formula & space group & functional & volume per atom [Å³/atom] \\
\hline
LiSr2IO6 & C2/m & r2SCAN & 12 \\
FeCuF$_{4}$ & P2$_{1}$/c, monoclinic & r2SCAN+U & 11 \\
Mg2OsH6 & Fm-3m & r2SCAN & 8 \\
CrNbO$_{4}$ (chromium orthoniobate) & I4$_{1}$md, tetragonal & r2SCAN+U & 11 \\